Calculated properties

When the (110) face of B1 NY (thickness t = 5.2 Å) is calculated with GGA-PBEsol, the work function is 2.85 eV.